First-principles data

Formula	Space group	Functional	Result
ZrNiGe	P21/m	r²SCAN	4p-projected electron count per Ge site in the occupied bands 3.2; centroid of the occupied Ge 4p PDOS (E_F = 0) -3.56 eV
La2Co12Si7	P-6	r²SCAN	5d-projected electron count per La site in the occupied bands 2.5; centroid of the occupied La 5d PDOS (E_F = 0) -3.06 eV; 4f-projected electron count per La site in the occupied bands 0.2; centroid of the occupied La 4f PDOS (E_F = 0) -1.89 eV; 3d-projected electron count per Co site in the occupied bands 7.9; centroid of the occupied Co 3d PDOS (E_F = 0) -2.00 eV
K2MgSiTe4	I-42m	r²SCAN+rVV10	3p-projected electron count per K site in the occupied bands 6.0; occupied K 3p band centre relative to the VBM -13.74 eV; 3p-projected electron count per Si site in the occupied bands 2.5; 5s-projected electron count per Te site in the occupied bands 1.8; occupied Te 5s band centre relative to the VBM -10.17 eV; 5p-projected electron count per Te site in the occupied bands 4.8
Ba2Ni3Si5	Ibam	r²SCAN	5p-projected electron count per Ba site in the occupied bands 6.0; centroid of the occupied Ba 5p PDOS (E_F = 0) -13.81 eV; 3d-projected electron count per Ni site in the occupied bands 9.0; centroid of the occupied Ni 3d PDOS (E_F = 0) -2.23 eV; 3p-projected electron count per Si site in the occupied bands 3.2; centroid of the occupied Si 3p PDOS (E_F = 0) -3.60 eV
Hf2Zn	I4/mmm	r²SCAN	5d-projected electron count per Hf site in the occupied bands 3.2; centroid of the occupied Hf 5d PDOS (E_F = 0) -1.83 eV; 3d-projected electron count per Zn site in the occupied bands 9.9; centroid of the occupied Zn 3d PDOS (E_F = 0) -7.42 eV
YbNiGa	Pnma	r²SCAN	5d-projected electron count per Yb site in the occupied bands 2.0; centroid of the occupied Yb 5d PDOS (E_F = 0) -3.09 eV; 4f-projected electron count per Yb site in the occupied bands 13.6; centroid of the occupied Yb 4f PDOS (E_F = 0) -0.37 eV; 3d-projected electron count per Ni site in the occupied bands 8.9; centroid of the occupied Ni 3d PDOS (E_F = 0) -1.77 eV
CaAl2Si3O10	Cc	r²SCAN	3p-projected electron count per Al site in the occupied bands 0.7; occupied Al 3p band centre relative to the VBM -3.63 eV; 3p-projected electron count per Si site in the occupied bands 0.9; occupied Si 3p band centre relative to the VBM -4.30 eV; 2p-projected electron count per O site in the occupied bands 5.2; occupied O 2p band centre relative to the VBM -2.61 eV
V6MnAl	Pm-3	r²SCAN	3d-projected electron count per V site in the occupied bands 4.0; centroid of the occupied V 3d PDOS (E_F = 0) -1.55 eV; 3d-projected electron count per Mn site in the occupied bands 5.7; centroid of the occupied Mn 3d PDOS (E_F = 0) -2.50 eV; 3p-projected electron count per Al site in the occupied bands 2.6; centroid of the occupied Al 3p PDOS (E_F = 0) -2.81 eV
Rb2NiIO6	C2/m	r²SCAN	2p-projected electron count per O site in the occupied bands 5.0; occupied O 2p band centre relative to the VBM -2.82 eV
MnPdRhSe4	Cm	r²SCAN	3d-projected electron count per Mn site in the occupied bands 5.4; centroid of the occupied Mn 3d PDOS (E_F = 0) -3.60 eV; 4d-projected electron count per Pd site in the occupied bands 8.9; centroid of the occupied Pd 4d PDOS (E_F = 0) -3.72 eV; 4d-projected electron count per Rh site in the occupied bands 8.0; centroid of the occupied Rh 4d PDOS (E_F = 0) -3.04 eV
La5SnTe4	I4/m	r²SCAN+rVV10	5d-projected electron count per La site in the occupied bands 2.1; 4f-projected electron count per La site in the occupied bands 0.2; centroid of the occupied La 4f PDOS (E_F = 0) -1.97 eV; 5s-projected electron count per Sn site in the occupied bands 1.3; centroid of the occupied Sn 5s PDOS (E_F = 0) -7.06 eV; 5p-projected electron count per Sn site in the occupied bands 3.0
Ni8Si2P	Immm	r²SCAN	3d-projected electron count per Ni site in the occupied bands 8.9; centroid of the occupied Ni 3d PDOS (E_F = 0) -2.23 eV; 3p-projected electron count per Si site in the occupied bands 3.2; centroid of the occupied Si 3p PDOS (E_F = 0) -4.91 eV; 3p-projected electron count per P site in the occupied bands 3.7; centroid of the occupied P 3p PDOS (E_F = 0) -6.03 eV
Y2RuZn3	R-3m	r²SCAN	4d-projected electron count per Y site in the occupied bands 2.4; centroid of the occupied Y 4d PDOS (E_F = 0) -2.09 eV; 4d-projected electron count per Ru site in the occupied bands 7.7; centroid of the occupied Ru 4d PDOS (E_F = 0) -1.98 eV; 3d-projected electron count per Zn site in the occupied bands 9.9; centroid of the occupied Zn 3d PDOS (E_F = 0) -7.32 eV
Ca[B(OH)4]2	P-1	r²SCAN+rVV10	1s-projected electron count per H site in the occupied bands 0.4; occupied H 1s band centre relative to the VBM -6.03 eV; 2p-projected electron count per B site in the occupied bands 1.1; occupied B 2p band centre relative to the VBM -5.32 eV; 2p-projected electron count per O site in the occupied bands 5.0; occupied O 2p band centre relative to the VBM -2.99 eV
La4CoMn3O12	P-1	r²SCAN+U	3d-projected electron count per Mn site in the occupied bands 4.9; centroid of the occupied Mn 3d PDOS (E_F = 0) -4.68 eV; 2p-projected electron count per O site in the occupied bands 4.9; centroid of the occupied O 2p PDOS (E_F = 0) -3.98 eV
Li2Pt	P6/mmm	r²SCAN	5d-projected electron count per Pt site in the occupied bands 9.4; centroid of the occupied Pt 5d PDOS (E_F = 0) -2.86 eV
LiTlHgTe2	C2/m	r²SCAN+rVV10	6s-projected electron count per Tl site in the occupied bands 1.9; occupied Tl 6s band centre relative to the VBM -4.86 eV; 6p-projected electron count per Tl site in the occupied bands 1.1; 5d-projected electron count per Hg site in the occupied bands 9.9; occupied Hg 5d band centre relative to the VBM -6.80 eV; 5s-projected electron count per Te site in the occupied bands 1.8
CaCu	P63/mmc	r²SCAN+rVV10	3d-projected electron count per Cu site in the occupied bands 9.9; centroid of the occupied Cu 3d PDOS (E_F = 0) -3.20 eV
Ba3Pt3Ga8	Immm	r²SCAN	5p-projected electron count per Ba site in the occupied bands 5.9; centroid of the occupied Ba 5p PDOS (E_F = 0) -13.62 eV; 5d-projected electron count per Pt site in the occupied bands 9.1; centroid of the occupied Pt 5d PDOS (E_F = 0) -3.30 eV; 4s-projected electron count per Ga site in the occupied bands 1.2; centroid of the occupied Ga 4s PDOS (E_F = 0) -6.33 eV
Tl4GeCl6	Cc	r²SCAN+rVV10	6s-projected electron count per Tl site in the occupied bands 1.9; occupied Tl 6s band centre relative to the VBM -3.25 eV; 6p-projected electron count per Tl site in the occupied bands 0.8; 4s-projected electron count per Ge site in the occupied bands 1.8; occupied Ge 4s band centre relative to the VBM -5.52 eV; 4p-projected electron count per Ge site in the occupied bands 1.7
SnBi3	Pmmn	r²SCAN+rVV10	5s-projected electron count per Sn site in the occupied bands 1.6; centroid of the occupied Sn 5s PDOS (E_F = 0) -6.65 eV; 5p-projected electron count per Sn site in the occupied bands 2.4; centroid of the occupied Sn 5p PDOS (E_F = 0) -2.61 eV; 6s-projected electron count per Bi site in the occupied bands 1.8; centroid of the occupied Bi 6s PDOS (E_F = 0) -10.74 eV
BaPt2S3	P41212	r²SCAN	5p-projected electron count per Ba site in the occupied bands 6.0; occupied Ba 5p band centre relative to the VBM -12.70 eV; 5d-projected electron count per Pt site in the occupied bands 8.7; occupied Pt 5d band centre relative to the VBM -2.64 eV; 3p-projected electron count per S site in the occupied bands 4.7; occupied S 3p band centre relative to the VBM -3.32 eV
TaNbW	Fmm2	r²SCAN	5d-projected electron count per Ta site in the occupied bands 4.0; centroid of the occupied Ta 5d PDOS (E_F = 0) -1.87 eV; 4d-projected electron count per Nb site in the occupied bands 4.3; centroid of the occupied Nb 4d PDOS (E_F = 0) -1.80 eV; 5d-projected electron count per W site in the occupied bands 4.9; centroid of the occupied W 5d PDOS (E_F = 0) -2.22 eV
C8H34Al2N6O16P4	P-1	r²SCAN+rVV10	2p-projected electron count per C site in the occupied bands 3.0; occupied C 2p band centre relative to the VBM -4.67 eV; 3p-projected electron count per P site in the occupied bands 1.1; occupied P 3p band centre relative to the VBM -4.77 eV; 2p-projected electron count per O site in the occupied bands 5.1; occupied O 2p band centre relative to the VBM -2.49 eV
Tm5Zr3Ni16As12	P-62m	r²SCAN	5d-projected electron count per Tm site in the occupied bands 2.3; 4d-projected electron count per Zr site in the occupied bands 3.3; centroid of the occupied Zr 4d PDOS (E_F = 0) -3.15 eV; 3d-projected electron count per Ni site in the occupied bands 8.9; centroid of the occupied Ni 3d PDOS (E_F = 0) -2.14 eV; 4s-projected electron count per As site in the occupied bands 1.5
CaAu2Zn2In	P-3m1	r²SCAN	5p-projected electron count per In site in the occupied bands 3.0; centroid of the occupied In 5p PDOS (E_F = 0) -3.56 eV
BaLaGe2	Cmcm	r²SCAN	5p-projected electron count per Ba site in the occupied bands 5.9; centroid of the occupied Ba 5p PDOS (E_F = 0) -14.10 eV; 5d-projected electron count per La site in the occupied bands 2.3; centroid of the occupied La 5d PDOS (E_F = 0) -2.07 eV; 4f-projected electron count per La site in the occupied bands 0.1; centroid of the occupied La 4f PDOS (E_F = 0) -1.71 eV
Ba2NiAuN	P4/mmm	r²SCAN	2p-projected electron count per N site in the occupied bands 4.5; centroid of the occupied N 2p PDOS (E_F = 0) -3.81 eV
NiPd2AuAl4	R-3m	r²SCAN	3d-projected electron count per Ni site in the occupied bands 9.0; centroid of the occupied Ni 3d PDOS (E_F = 0) -2.12 eV; 4d-projected electron count per Pd site in the occupied bands 9.4; centroid of the occupied Pd 4d PDOS (E_F = 0) -4.26 eV; 5d-projected electron count per Au site in the occupied bands 9.6; centroid of the occupied Au 5d PDOS (E_F = 0) -6.24 eV
Fe6Zn2Ga	C2/m	r²SCAN	4p-projected electron count per Ga site in the occupied bands 3.0; centroid of the occupied Ga 4p PDOS (E_F = 0) -3.81 eV
Ag4(SO4)Te	P213	r²SCAN	3p-projected electron count per S site in the occupied bands 1.2; occupied S 3p band centre relative to the VBM -7.13 eV; 2p-projected electron count per O site in the occupied bands 4.9; occupied O 2p band centre relative to the VBM -3.93 eV
Cu3SnO4	I-42m	r²SCAN+U	2p-projected electron count per O site in the occupied bands 5.1; centroid of the occupied O 2p PDOS (E_F = 0) -4.61 eV